Formula, Symmetry, Theory, Remark, Result
PaNiRhGa2, P4/nmm, r2SCAN, the magnetic order is undecided, largest atomic moment 0.47 μB; magnetisation 0.10 T; size of the spin polarisation at Fermi level 2 %; lead of parallel spins over the best other order 1 meV per magnetic atom
MgZn2-type Mo2Ni3Si, -, r2SCAN, the magnetic order is undecided, largest atomic moment 0.43 μB; magnetisation 0.00 T; size of the spin polarisation at Fermi level 0.00 %; lead of parallel spins over the best other order 0.0 meV per magnetic atom
Zn2VO4, Imma, r2SCAN, -, largest atomic moment 0.77 μB; magnetisation 0.00 T; lead of parallel spins over the best other order -16 meV per magnetic atom
V5Ag, P4/nmm, r2SCAN, -, largest atomic moment 1.74 μB; magnetisation 0.00 T; size of the spin polarisation at Fermi level 0.00 %; lead of parallel spins over the best other order -37.4 meV per magnetic atom
MnCo, P4/mmm, r2SCAN, -, largest atomic moment 3.44 μB; magnetisation 0.49 T; size of the spin polarisation at Fermi level 52 %; lead of parallel spins over the best other order -116 meV per magnetic atom
Mo31SiO47N, P1, r²SCAN+U, -, largest atomic moment 1.73 μB; magnetisation 0.04 T; lead of parallel spins over the best other order -216 meV per magnetic atom
NaMg15Hf15VB64, P6/mmm, r2SCAN, the magnetic order is undecided, largest atomic moment 0.75 μB; magnetisation 0.01 T; size of the spin polarisation at Fermi level 0.00 %
Sc5As2Se, P4/nmm, r2SCAN, the magnetic order is undecided, largest atomic moment 0.29 μB; magnetisation 0.05 T; size of the spin polarisation at Fermi level 14 %; lead of parallel spins over the best other order 0.0 meV per magnetic atom
Nb8Co2Al9, P-6m2, r2SCAN, -, largest atomic moment 0.95 μB; magnetisation 0.00 T; size of the spin polarisation at Fermi level 0.00 %; lead of parallel spins over the best other order -21 meV per magnetic atom
LiNi2ScO4, Cmmm, r²SCAN+U+rVV10, -, largest atomic moment 1.66 μB; magnetisation 0.00 T; lead of parallel spins over the best other order -121 meV per magnetic atom
NiInRh2O6, R3, r2SCAN, -, largest atomic moment 1.45 μB; magnetisation 0.11 T; size of the spin polarisation at Fermi level 100 %; lead of parallel spins over the best other order 35 meV per magnetic atom
chromium borate (CrBO3), Pnma, r²SCAN+U, -, largest atomic moment 2.43 μB; magnetisation 0.00 T; lead of parallel spins over the best other order -1 meV per magnetic atom